Calculations on the reaction Si-N + HBr → Si-Br + H-N of one molecule with one Si-N bond in silicon-rich hydrogenated amorphous silicon nitride (SiN:H) with 13% H (modelled as Si52N56H16) (at one 1.74 Å bond picked for a low transition state and for a low product, with the attacked Si bonded to 2 N and 2 Si, and the leaving N to 1 H and 2 Si at angles of 113° and 138° to the bond, in the product) with r²SCAN+rVV10 (remark: the glass is a bond-switching model; the attacked bond doesn't fully break) yield a net Bader charge of the silicon atom under attack of 1.63 e, a net atomic charge of the leaving N from Bader analysis of -1.71 e, a Bader effective charge of the Br atom originating from the molecule of -0.67 e and a QTAIM charge of the transferred H atom of 0.45 e.
Calculations on the reaction Si-C + HCl → Si-Cl + H-C of one molecule with one Si-C bond in H-containing amorphous SiOCN (11 at.% H, simulated as Si₄₀O₄₀N₁₈C₁₀H₁₄) (at one 2.02 Å bond picked as typical, with the attacked Si bonded to 2 O and 2 C, and the leaving C to 4 Si at angles of 100°, 110° and 122° to the bond, with the molecule beside it, before it reacts) with r²SCAN+rVV10 (remark: the glass is a bond-switching model) yield a net Bader charge of the silicon atom under attack of 2.96 e, a net atomic charge of the leaving C from Bader analysis of -2.73 e, a Bader effective charge of the Cl atom originating from the molecule of -0.53 e and a QTAIM charge of the transferred H atom of 0.48 e.